DFT results

r2SCAN+rVV10, against HSE06's band edges gives As on Se's site in MgIn2Se4 in I-4 a defect's acceptor level, above the valence-band top of 1.37 eV, a defect's deepest level, from the nearer band edge of 0.93 eV, a peak energy of the acceptor's emission of 0.50 eV and a defect's classical barrier to capture of 0.15 eV. r2SCAN+rVV10, against HSE06's band edges predicts that Li on Mg's site in Mg3OsI8 in P63mc has a defect's acceptor level, above the valence-band top of 0.87 eV, a defect's deepest level, from the nearer band edge of 0.87 eV, a peak energy of the acceptor's emission of 1.90 eV and a defect's classical barrier to capture of 7.60 eV. r2SCAN, against HSE06's band edges predicts that zinc substituting for gallium (Zn_Ga) in KNaGa2O4 in #82 has a defect's acceptor level, above the valence-band top of 2.13 eV and a defect's deepest level, from the nearer band edge of 2.13 eV. r2SCAN+rVV10, against HSE06's band edges gives silicon substituting for phosphorus (Si_P) in ZnGaAlGeP4 in #82 a defect's acceptor level, above the valence-band top of 0.51 eV and a defect's deepest level, from the nearer band edge of 0.51 eV.